Computed values

compound; system; method; remark; log10 of the net rate per site in s⁻¹ at 250 °C, for this reaction in the absence of competing ones; log10 of the net rate per site in s⁻¹ at 400 °C, for this reaction in the absence of competing ones; log10 of the net rate per site in s⁻¹ at 550 °C, for this reaction in the absence of competing ones
a-SiO2 with a surface OH coverage of 4.1 per nm²; "reaction O-H* + MoCl5 → O-MoCl4* + HCl at a full inhibitor layer of bis(dimethylamino)dimethylsilane (bound by SiMe2(NMe2)2 + H* → SiC4H12N* + C2H7N; 2.1 per nm²), 1.45 nm² surface unit cell, gas-phase pressure of 10 Pa"; transition-state theory on r²SCAN+rVV10; "not checked against measurements; one patch of a glass that a learned potential made; the slab has a lower form; with estimated vibrations"; -2.7; -2.4; -2.1